sapphire (aluminum oxide), Si substitutional on Al complexed with a Ca substitutional on Al (SiAl–CaAl), charge +2, spin 1, about C1 symmetry, nucleus: Ca with 6 O at 2.07 to 2.35 Å, part of the defect, 4.13 Å from the atom with the most spin / PBEsol on HSE06 geometries (remark: the isotropic part lacks core polarization) / A_iso(⁴³Ca): -7.80 MHz / anisotropic ⁴³Ca hyperfine constant b (A∥ = a + 2b): -1.62 MHz
polar Pca2₁ phase of ZrO₂ with 3.12 cat.% Al and Cl on 1.56% of anion sites, stress-free, one Zr₃₁AlO₆₃Cl SQS, monodomain, 1 = long axis, 3 = polarization direction with fluorite as the nonpolar reference / DFT-PBEsol (remark: not checked against measurements) / piezoelectric strain constant d33: -2.8 pm/V / piezoelectric strain constant d31: -3.8 pm/V / piezoelectric strain constant d32: -3.2 pm/V / piezoelectric strain constant d15: -4.5 pm/V / piezoelectric strain constant d24: 9.2 pm/V / effective thin-film piezoelectric constant d33,f, clamped in plane, along c: -4.90 pm/V
CH3 adsorbed on Mo(110) precovered with 7.1 CO per nm², 1.12 nm² cell / rev-vdW-DF2 (remark: this method missed its lab check on clean surfaces) / binding energy to the surface (negative if bound): -2.36 eV / change in adsorption energy relative to the clean surface (positive = weaker binding): 0.32 eV
hydrolytic cleavage of the silicon–germanium bond of the SiGe model compound Si(GeH₃)(OH)F-GeH₃ by H2O in an aqueous medium, associative reaction in pure water with 3 more waters included explicitly / r2SCAN-D4/SMD//B3LYP-D4 (remark: this method missed its lab check) / relative free energy of the product complex (PC) at 25 °C, with the sum of the isolated reactants set to zero: -84.5 kJ mol⁻¹
h-boron nitride, C substitutional on N complexed with a C substitutional on B (CN–CB), at the measured lattice, charge -1, spin 1/2, about C2v symmetry, nucleus: B with 2 N at 1.46 to 1.47 Å and 1 C at 1.48 Å, 2.51 Å from the atom with the most spin, mean of 2 alike / r2SCAN on HSE06 geometries / C_Q(¹¹B): 3.48 MHz / spin-up minus spin-down electron count in the atom's Voronoi cell: 0.068 electrons
near-interface Ga vacancy in a pseudomorphic Al₀.₂₅Ga₀.₇₅N/GaN(0001) heterostructure, in Al₀.₂₅Ga₀.₇₅N, 3.5 Å from interface 2 (GaN (0001̄), N face, against Al₀.₂₅Ga₀.₇₅N), 4 N neighbours / DFT-HSE06 (remark: one site in one model; a metastable level; a broken-symmetry spin state; this method missed its lab check) / vertical charge transition level above the GaN VBM (charge +1 → 0): 0.99 eV / Franck-Condon relaxation energy in charge state 0 after the vertical transition from +1: 0.37 eV / vertical charge transition level above the GaN VBM (charge 0 → +1): 0.27 eV / Franck-Condon relaxation energy in charge state +1 after the vertical transition from 0: 0.36 eV / mass-weighted structural difference between the equilibrium geometries in charge states +1 and 0: 1.4 amu^½ Å
Ni_ad on the S-terminated surface of free-standing monolayer WSSe (Janus 2H) / rev-vdW-DF2 (remark: not checked against measurements) / binding energy of the free neutral atom to the sheet (positive if bound): 3.24 eV
diamond cubic silicon [Fd3̄m, cubic], substitutional Se complexed with substitutional Au (SeSi–AuSi), charge 0, spin 1/2, about Cs symmetry, nucleus: Si with 4 Si at 2.36 to 2.37 Å, 3.79 Å from the atom with the most spin, mean of 2 alike / DFT-HSE06 (remark: sensitive to the k-mesh) / spin-up minus spin-down electron count in the atom's Voronoi cell: 0.044 electrons / integrated s spin density inside the atomic PAW sphere: 0.003 electrons / site-projected net spin of p character (PAW sphere): 0.009 electrons / integrated d spin density inside the atomic PAW sphere: 0.004 electrons
diffusion of the pair of substitutional Si and a vacancy on Ta sites along the (11-21) twin boundary in WC-type TaN / DFT-PBEsol (remark: not checked against measurements; not relaxed in its magnetic state) / lowest-direction migration energy relative to bulk: -0.64 eV / migration barrier in the easiest direction minus the bulk's, plus the segregation energy: -3.34 eV
bare Ag(111), ordered monolayer of the phosphonic acid C7H9O3P (R-PO(OH)2 → RPO3H* + ½ H2, R = benzyl), 3.97 molecules per nm², 2 per cell / r2SCAN+rVV10 on rev-vdW-DF2 geometries (remark: this kind of calculation missed its lab check; such changes were mostly too negative) / work function change upon coating: -0.43 eV
bilayer with HfS₂ below and HfSSe above, AbC AcB stacking, HfSSe layered S-Hf-Se from the bottom, stacking order: bottom → top, anions: uppercase, in-plane lattices: strained to match / rev-vdW-DF2 with spin-orbit coupling (remark: not checked against measurements) / E_VBM(Γ) − E_vac (top side): -5.687 eV / VBM weight on layer 1 from the bottom: 0.00 % / VBM weight on layer 2 from the bottom: 100 % / conduction band edge at M with respect to the vacuum level above the slab: -5.279 eV / projected weight of the lowest-energy conduction band state on layer 1 from the bottom: 78 % / projected weight of the lowest-energy conduction band state on layer 2 from the bottom: 22 %
rhombohedral bismuth telluride [R3̄m, rhombohedral], In substitutional on Bi (InBi) / r2SCAN+rVV10 / net atomic charge of In from Bader analysis, defect charge state 0: 0.86 e / net atomic charge of In from Bader analysis, defect charge state -1: 0.68 e
monoclinic hafnia, Y substitutional on Hf complexed with a N substitutional on O (YHf–NO), charge +3, spin 1/2, on the O site with 3 Hf at a mean 2.08 Å, about C1 symmetry, nucleus: Hf with 7 O at 2.03 to 2.49 Å, 3.41 Å from the atom with the most spin / DD-PBE0 on HSE06 geometries / spin-up minus spin-down electron count in the atom's Voronoi cell: 0.006 electrons
amorphous Ga-Zn mixed oxide with a molar Ga-to-Zn ratio of 2:1, O atom (bonded to 2 Ga and 1 Zn; 3.78 Å from the defect) at interstitial H (charge -1; as a hydroxyl; nearest metals Ga at 2.5 Å, Zn at 2.5 Å, Zn at 2.5 Å, Zn at 2.6 Å and Ga at 2.7 Å) / DFT-r2SCAN (remark: such values missed their lab check; a learned potential made the glass; metals trap two of the electrons; includes a lasting rearrangement of the glass) / electric quadrupole coupling constant C_Q of the O-17 nucleus: 5.13 MHz / quadrupolar asymmetry parameter η_Q: 0.25
zinc blende Si₀.₅Ge₀.₅, P substitutional on Si complexed with a P substitutional on Ge (PSi–PGe), an ordered alloy, charge +1, spin 1/2, about C3v symmetry, nucleus: P with 3 Ge at 2.38 Å and 1 P at 2.68 Å, part of the defect and with the most spin / PBEsol on HSE06 geometries (remark: the isotropic part lacks core polarization; in a test radical the isotropic part was over 25% off the all-electron value) / A_iso(³¹P): 988 MHz / anisotropic part of the ³¹P hyperfine tensor, (A∥ − a_iso)/2: 73.0 MHz
ordered GeSe₀.₇₅S₀.₂₅ [P1̄, triclinic], H substitutional on Se (HSe), chemically ordered alloy, 2i position bonded to 3 germanium atoms at 2.57 Å on average, referenced to the pure elemental phases / DFT-HSE06 (remark: not checked against measurements) / defect formation energy at mid-gap: 1.89 eV / lowest-formation-energy charge state at midgap: -1 e / defect formation energy at the valence band maximum (q = +1): 1.37 eV / defect formation energy at the valence band maximum (q = -1): 2.62 eV